| Formula | Symmetry | Case | Theory | Remark | Electron band mass [mₑ] |
|---|---|---|---|---|---|
| S3 Se1 Sn2 | Imm2, #44 | - | vdW-DF | - | 0.41 |
| Hf1 S3 Se1 Sn1 | P3m1, #156 | [1-100] axis strained uniaxially by +1.2% | rev-vdW-DF2 | doubtful | 0.45 |
| Ga3 In1 P4 | R3m, #160 | +1.6% (11-20) biaxial strain | r²SCAN+rVV10 | - | 0.12 |
| NaNbO3 (sodium niobium oxide) | Amm2, #38 | [010] axis strained uniaxially by -1% | PBEsol | - | 0.47 |